Computed values

G₀W₀@r²SCAN run on pyrochlore Tl2Pt2O7, start: r²SCAN, carriers: both finished: electron mass by G0W0, in the lightest direction = 0.48 mₑ, electron mass by G0W0, in the heaviest direction = 0.48 mₑ, assured density-of-states mass of the electrons by G0W0 = 0.46 mₑ, complexity factor of the electrons by G0W0 = 0.9, assured complexity factor of the electrons by G0W0 = 0.9, hole mass by G0W0, in the lightest direction = 1.45 mₑ